Computed values

Calculations on CeCuGe (space group P63/mmc) with r2SCAN yield a product of resistivity and electron mean free path along the least favourable axis of 227 ×10⁻¹⁶ Ω m² and a spin polarisation of the current of 2 %.
With r2SCAN, we obtain for tetragonal CaZrCu2 (space group P4/mmm) an Im ε_inter at ħω = 3 eV of 8.0 and an Im ε_inter at ħω = 5 eV of 7.9.
Experimentally, MgS (B1, Fm-3m) has a refractive index of 2.271 (at 589 nm). With r2SCAN shifted to the HSE06 gap, we obtain for rhombohedral MgS (magnesium sulphide) (space group R3m) a n(E ⊥ c) at 589 nm of 2.02 and an index of refraction for c-polarized light (589 nm) of 2.03.
Calculations on rhombohedral Tl2O (thallous oxide) (space group R-3m) with r2SCAN+rVV10 yield a Tl 6s electron count per atom (filled states) of 1.6, a band center ε_6s − E_VBM of occupied Tl states of -4.10 eV, a Tl 6p electron count per atom (filled states) of 0.9, a band center ε_6p − E_VBM of occupied Tl states of -3.11 eV, an O 2p electron count per atom (filled states) of 4.9 and a band center ε_2p − E_VBM of occupied O states of -2.33 eV.
Calculations on tetragonal YAg2Al2 (space group I4/mmm) with r2SCAN yield a shortest Ag–Al distance of 2.59 Å and a shortest Y–Ag distance of 3.24 Å.
Calculations on monoclinic Rb2Li2GeS4 (space group C2/c) with r2SCAN+rVV10 yield a heat of formation of -1.27 eV per atom.
With r2SCAN, we obtain for orthorhombic SrPdO3 (space group C2221) a splitting of the top two valence bands of 0.00 eV.
With r2SCAN, we obtain for tetragonal La5Pd2Sn (space group I4/mcm) a magnetization of 0.037 T and a DOS spin polarization at E_F of 18 %.
With HSE06, we obtain for rhombohedral Y2CS (space group R-3m) a theoretical min. direct gap of 0.74 eV, a bandgap calculated with spin–orbit coupling (SOC) of 0.41 eV and a theoretical E_g^dir (with SOC) of 0.73 eV.
With r2SCAN, we obtain for tetragonal Hf8In (space group I4/mmm) a main component V_zz of the EFG tensor at In of -3.32 ×10²¹ V/m², an indium electric field gradient (EFG) asymmetry parameter of 0.00, an absolute value of the nuclear quadrupole coupling constant of indium of 61.9 MHz and a highest NQR transition frequency for In of 10.3 MHz.
With r2SCAN, we obtain for orthorhombic Co5Pd (space group Cmmm) a volume of 11.6 Å3/atom.
With r2SCAN, we obtain for trigonal Ti3N2 (space group P-3m1) a N_3d(E_F) of Ti in states/(eV·Ti atom) of 0.99 and a N_2p(E_F) of N in states/(eV·N atom) of 0.11.